Simulation summary

compound; symmetry; theory; CIE L*; CIELAB red-green coordinate a*; colour coordinate b*; C*_ab
niobium nickel selenide (Nb2NiSe6); C2/m, monoclinic; r2SCAN+rVV10; 68; -1; 5; 5
lanthanum nickel rhodium arsenide (La3Ni2Rh2As4); P-3m1, trigonal; DFT-r2SCAN; 72; 0.00; 4; 4
intermetallic La5PtZn2; Pbam, orthorhombic; DFT-r2SCAN; 84; -3; 6; 6
intermetallic CrMnFe2; P4mm, tetragonal; DFT-r2SCAN; 79; 1; 3; 3
Ca2Pd2Cu; Immm; DFT-r2SCAN; 74; 3; 1; 3
intermetallic Rh2AuBi2; P4/mbm, tetragonal; DFT-r2SCAN; 76; 2; -2; 3
tantalum molybdenum antimonide (TaMoSb); P4/nmm, tetragonal; r2SCAN+rVV10; 79; -1; 8; 8
intermetallic SrMg9Ga2; I41/amd, tetragonal; DFT-r2SCAN; 90; 0.00; -2; 2